Calculated properties

| crystal | space group | method | remark | top optical phonon [cm⁻¹] |
|---|---|---|---|---|
| Sr$_2$TaNO$_3$ | #63 | MACE-MPA-0 (machine-learned potential) | without LO-TO splitting | 938 |